First-principles data

| Crystal | Symmetry | Case | Method | Remark | a_iso(¹¹⁹Sn) [MHz] | Axial component b of the tin-119 hyperfine tensor (A∥ = A_iso + 2b) [MHz] |
|---|---|---|---|---|---|---|
| rutile SnO2 | P42/mnm | Ta on Sn's site next to Zn on Sn's site, charge 0, spin 1/2, about Cs symmetry, nucleus: Sn with 6 O at 2.03 to 2.09 Å, 4.82 Å from the atom with the most spin, mean of 2 alike | PBEsol on HSE06 geometries | the isotropic part lacks core polarization | 32.7 | -0.34 |
| monoclinic hafnia | P2_1/c, monoclinic | complex of substitutional Nb on the Hf site and substitutional Sn on the Hf site (Nb_Hf–Sn_Hf), charge -2, spin 1/2, about C1 symmetry, nucleus: Sn with 3 O at 2.15 to 2.25 Å, part of the defect, 3.22 Å from the atom with the most spin | DD-PBE0 on HSE06 geometries | the isotropic part lacks core polarization | 203 | -1.74 |